Simulation summary

- clean InP(110), N atom (in C2H6N; bonded to 2 C, and to In of the surface) of the adsorbed product of the step SiMe3(NMe2) → SiMe3* + NMe2*, adsorbate coverage of 0.68 per nm²: r2SCAN ΔSCF on r2SCAN+rVV10 geometries (remark: its lab check passed, but had no case like this; the product may have lower forms) N 1s XPS binding energy referred to the vacuum level of the surface before adsorption and calibrated to a single measured peak 401.69 eV
- amorphous-phase InGaZnO₄, 15 non-hydroxyl O atoms (those within 4 Å of the defect) at an O vacancy holding two H (charge +2; as one H on metal and a hydroxyl; the missing O was bonded to 1 In, 1 Ga and 1 Zn; nearest metals Ga at 1.8 Å, In at 2.4 Å, Zn at 2.5 Å, Zn at 3.0 Å and Ga at 3.6 Å): r²SCAN (remark: not checked against measurements; a learned potential made the glass; without the cell's charged background, about 0.2 eV higher per unit of positive charge) initial-state ⟨E_B(defect) − E_B(no defect)⟩ for the O 1s level of the same atoms 0.12 eV
- Cu2O(100) with 5.6 bridging OH per nm² (a model of copper's native oxide), reaction [C2H5O]* + MoCl5 → Cl* + [C2H5O]MoCl4 at a full inhibitor layer of ethanol (bound by EtOH + OH* → C2H5O* + H2O; 5.6 per nm²), 1.43 nm² cell, gas at 10 Pa: transition-state theory on r2SCAN+rVV10 (remark: not checked against measurements; from a constrained structure, not a true saddle; other bonds change too; the adsorbed precursor is ionized, so this holds only at about one per cell; with estimated vibrations) log10 of the net rate per site in s⁻¹ at 250 °C, ignoring competing reactions 4.1, log10 of the net rate per site in s⁻¹ at 400 °C, ignoring competing reactions 3.8, log10 of the net rate per site in s⁻¹ at 550 °C, ignoring competing reactions 3.4
- monoclinic HfO₂ [P2₁/c], Cᵢ, charge +2, atom: O with 1 C at 1.32 Å and 3 Hf at 2.25 to 2.49 Å, 1.3 Å from the defect: HSE06 ΔSCF on r2SCAN geometries (remark: such values missed their lab check) O 1s core-level shift relative to the same site in the perfect crystal 3.69 eV, O 1s core-level binding energy shift relative to the average over O sites in the perfect crystal 3.43 eV
- beta-N₄Si₃, Au_Si, charge +1, spin 1, about C1 symmetry, nucleus: Si with 4 N at 1.70 to 1.76 Å, 1.76 Å from the atom with the most spin: HSE06 (remark: the isotropic part lacks core polarization) smallest-magnitude principal value of the ²⁹Si hyperfine tensor 5.98 MHz, median-magnitude eigenvalue of A(²⁹Si) 6.71 MHz, largest-magnitude principal value of the ²⁹Si hyperfine tensor 6.99 MHz
- Cr_Mo–H_ad defect pair in a free-standing trigonal-prismatic (2H) MoS₂ monolayer: r2SCAN+rVV10 thermodynamically stable charge state with the Fermi level at mid-gap 0.00 e
- antipolar o-Hf₀.₅Zr₀.₅O₂ (Pbca) with 3.12% Ca cation substitution compensated by 1.56% vacancies on the O sublattice, on a (001) polar-phase template at -1% epitaxial strain, in its own energetically favored orientation, one Zr₁₆Hf₁₅CaO₆₃ quasirandom configuration: r2SCAN+rVV10 average Bader charge of Ca 1.58 e, average Bader charge of Hf 2.72 e, average Bader charge of Zr 2.69 e, average Bader charge of O -1.36 e
- uncovered (111) face of copper, Hf atom (bonded to 4 I, and to 4 Cu of the surface) of intact adsorbed HfI4, adsorbate coverage of 1.14 per nm²: RPBE ΔSCF on r2SCAN+rVV10 geometries (remark: its lab check passed, but had no case like this; its calibration, in a metal, may not carry over; less sure for a transition metal in a compound) Hf 4f7/2 core-level binding energy relative to E_F (calibrated against one experimental peak) 15.68 eV
- scandium- and fluorine-doped tetragonal HfO₂ (space group P42/nmc) with Sc on 3.12% of the cation sites and F on 1.56% of the anion sites, stress-free, Hf₃₁ScO₆₃F SQS supercell, one configuration: HSE06 (remark: not checked against measurements; the tetragonal cell is distorted, and is tetragonal only on average) min(a_pc, b_pc, c_pc) 5.069 angstrom, intermediate axis length of the pseudocubic unit cell 5.093 angstrom, longest edge of the pseudocubic cell 5.203 angstrom
- bare W(110), surface W atom (bonded to 10 W, and to N of the adsorbate; level with the adsorbate-free surface's top heavy atom) beside the adsorbed product of the step aniline → NHPh* + H* (aniline dissociates at a bond to H), coverage 0.88 per nm²: r2SCAN on r2SCAN+rVV10 geometries (remark: the product may have lower forms) ground-state partial charge on W from Bader analysis 0.29 e, W Bader charge (core-hole state, incl. hole charge) -0.28 e
- gas-phase reaction NbCl4(NMe2) → NbCl4 + NMe2: PBE0-D3(BJ) reactant Nb-N distance to the leaving group 1.894 angstrom, total Wiberg-Mayer bond index to the leaving ligand 1.25, relaxed force constant of the bond that breaks 414 N/m, net Bader charge on the leaving group in the reactant -0.23 e, vertical bond dissociation energy, electronic energy only 377 kJ/mol
- dissociation of adsorbed MoO(NH₂)Cl into adsorbed MoO(NH)Cl and H on Mo/N-terminated β-Mo₂N(001): harmonic transition-state theory on rev-vdW-DF2 (remark: this method missed its lab check on barriers) log₁₀ of the forward rate constant k_f (s⁻¹) at 200 °C 0.5, log₁₀ of the forward rate constant k_f (s⁻¹) at 300 °C 2.7, log₁₀ of the forward rate constant k_f (s⁻¹) at 400 °C 4.3, log10 of the reverse rate constant in s⁻¹ at 300 °C, per site at unit coverages 2.6